DFT results

## LiMgGe₃N₅ [P2₁/c], spin polarization neglected
r2SCAN results
energy of formation: -0.52 eV per atom

## Lu₂MoO₅ [C2/m]
r2SCAN results
energy of formation: -3.18 eV per atom

## MnSnS2 [Pmn21]
r2SCAN+rVV10 results
energy of formation: -0.79 eV per atom

## NaCrTe₂ [P6₃/mmc]
r2SCAN results
energy of formation: -0.74 eV per atom

## SiB₂O₅ [P2₁]
r2SCAN+rVV10 results
energy of formation: -2.67 eV per atom

## YSc4N5 [P-3m1]
r2SCAN results
energy of formation: -2.09 eV per atom

## Pa₂CrSi₂ [C2/m]
r2SCAN results
energy of formation: -0.43 eV per atom

## HfInPo [P3̄m1]
r2SCAN+rVV10 results
energy of formation: -0.24 eV per atom

## Ca₂W₃Si₄ [P2₁/c]
r2SCAN results
energy of formation: -0.31 eV per atom

## BiSc₂Se₅ [C2/m]
r2SCAN+rVV10 results
energy of formation: -1.33 eV per atom

## Cs4K4CrO5(N3)3F [P1]
r2SCAN+rVV10 results
energy of formation: -1.14 eV per atom

## ZrAu [P4/nmm], spin polarization neglected
r2SCAN results
energy of formation: -0.60 eV per atom

## Zr₂TiO₆ [Fddd]
r2SCAN results
energy of formation: -3.54 eV per atom

## CaMo4Au2 [Pmma]
r2SCAN results
energy of formation: -0.12 eV per atom

## Ca₃N₂ [Pnma]
r2SCAN results
energy of formation: -0.83 eV per atom
observed: Ca3N2 (Ia-3): formation enthalpy = -455.6 kJ/mol, or -0.9444 eV/atom

## GeF₄ [Cmce], spin polarization neglected
r2SCAN+rVV10 results
energy of formation: -2.56 eV per atom